Calculated properties

[transition-state theory on r²SCAN-D4//PBE0-D3(BJ) with Lindemann falloff] the gas-phase reaction AlH2(MeCp) → AlH3 + cyclo[C(CH2)CHCHCHCH] (remark: the same calculation in ωB97M-V missed its lab check on main-group rates; the saddle lies below the separated products; a bond opens before this saddle, over an unknown barrier): log10 of the upper-bound rate coefficient in s⁻¹ (300 °C, 100 Pa N2 buffer gas) = -3.3
[PBE0-D3(BJ)/SMD//B3LYP-D4] aqueous cleavage of the Si-O bond of Si(OH)3-OCH3 (a cluster model of deposited SiO2) by OH⁻, 3 additional explicit H₂O, etchant at 1 mol L⁻¹, associative reaction path (remark: this method missed its lab check): Gibbs energy of activation at 25 °C taken as the largest increase from the reactants or any preceding minimum = 51.9 kJ/mol, log10 of the Eyring rate constant per bond (s⁻¹) at 25 °C and 1 M etchant = 3.7